Computed values

- monoclinic sodium manganese tin sulfide (Na2MnSnS4) [C2, No. 5]: r²SCAN+rVV10 net moment 0.0 μB per atom
- Ag2MnSnS4 [Pmn21]: r2SCAN net moment 0.0 μB per atom
- cubic rubidium lithium vanadium fluoride (Rb2LiVF6) [Fm-3m, No. 225]: r²SCAN+U net moment 0.2 μB per atom
- cubic Hf-Mn compound HfMn [Pm-3m, No. 221]: r2SCAN net moment 1.2 μB per atom
- orthorhombic Mo-Co-Ni compound MoCoNi14 [Amm2, No. 38]: r2SCAN net moment 0.6 μB per atom
- tetragonal V-Pd-Zn compound VPd5Zn [P4/mmm, No. 123]: r2SCAN net moment 0.0 μB per atom
- monoclinic vanadium manganese silicide (VMnSi4) [C2/m, No. 12]: r2SCAN net moment 0.1 μB per atom
- rhombohedral strontium aluminum fluoride (SrAlF6) [R-3m, No. 166]: r2SCAN net moment 0.1 μB per atom
- Ba8PdAu3 [R-3m]: r²SCAN+rVV10 net moment 0.1 μB per atom
- orthorhombic scandium manganese germanide (Sc4MnGe8) [Pmm2, No. 25]: r2SCAN net moment 0.0 μB per atom
- cubic Sc-Co-Ru compound Sc2CoRu [Fm-3m, No. 225]: r2SCAN net moment 0.0 μB per atom
- orthorhombic Mg-Pd-Au compound MgPd14Au [Amm2, No. 38]: r2SCAN net moment 0.3 μB per atom
- Cu(IO3)2·2H2O [P21/c]: r²SCAN+rVV10 net moment 0.0 μB per atom
- Sc4CuGa [Cm]: r2SCAN net moment 0.3 μB per atom
- rhombohedral zirconium iron germanide (Zr3Fe8Ge) [R3m, No. 160]: r2SCAN net moment 1.3 μB per atom
- monoclinic sodium manganese tin sulfide (Na2Mn2SnS6) [C2/m, No. 12]: r2SCAN net moment 0.0 μB per atom